Computed values

LaScRhSi₂ (I4̄m2, no. 119)
functional: LDA
remark: doubtful: it includes the strain energy of another functional's geometry
formation energy: -0.9 eV/atom

PdAuZn (I4mm, no. 107)
functional: HSE06
formation energy: -0.4 eV/atom

Sr₂AuCu (R3m, no. 160)
functional: MACE-MPA-0 (machine-learned potential)
formation energy: -0.4 eV/atom

VNICl₃ (P1̄, no. 2)
functional: HSE06+D3(BJ)
formation energy: -0.8 eV/atom